Simulation summary

an isolated pair of neutral F and Lu atoms, lowest electronic state found, spin-unrestricted | scalar-relativistic CCSD(T) (remark: unlike r2SCAN's) | net number of unpaired electrons at 0.45 Å 2 | net number of unpaired electrons at 0.5 Å 2 | net number of unpaired electrons at 0.6 Å 2 | net number of unpaired electrons at 0.7 Å 2
the gas-phase reaction Zr(iBu)(NMe2)3 → Zr(NMe2)3 + iBu | a collision-limit estimate on PBE0-D3(BJ) (remark: not checked against measurements) | upper bound on log10(k∞/s⁻¹) at 200 °C -10.9 | upper bound on log10(k∞/s⁻¹) at 300 °C -5.4 | upper bound on log10(k∞/s⁻¹) at 400 °C -1.6